Computed values

compound	case	functional	remark	result
a free-standing (001) film of 6 cation layers cut from polar orthorhombic (Pca21) Hf0.5Zr0.5O2	polar axis c, Hf and Zr in alternate planes, with 1 × (O replaced by N on the positive face and H⁺ added on the negative face) per 26 Å² cell	r2SCAN+rVV10	not checked against measurements	spacing between cation layers 1 and 2 (counted from the polarization's positive face) 2.447 Å; spacing between cation layers 2 and 3 (counted from the polarization's positive face) 2.555 Å; spacing between cation layers 3 and 4 (counted from the polarization's positive face) 2.526 Å; spacing between cation layers 4 and 5 (counted from the polarization's positive face) 2.544 Å; spacing between cation layers 5 and 6 (counted from the polarization's positive face) 2.500 Å
isolated slab with 3 metal-atom layers built from bulk P42/nmc ZrO2 in the (101) orientation	indexed to lattice parameters 3.6, 3.6 and 5.2 Å, clean slab with relaxed in-plane lattice vectors, areas of the bulk-truncated slab	r2SCAN+rVV10	not checked against measurements; the film left that phase as it relaxed, and what it became depends on the search	spacing between cation layers 1 and 2 (counted from the surface, mean of both faces) 3.042 Å
a free-standing (110) film of 6 cation layers cut from polar orthorhombic (Pca21) HfO2	polar axis c, bare	r2SCAN+rVV10	not checked against measurements	spacing between cation layers 1 and 2 (counted from the surface, mean of both faces) 1.280 Å; spacing between cation layers 2 and 3 (counted from the surface, mean of both faces) 2.238 Å; spacing between cation layers 3 and 4 (counted from the surface, mean of both faces) 1.421 Å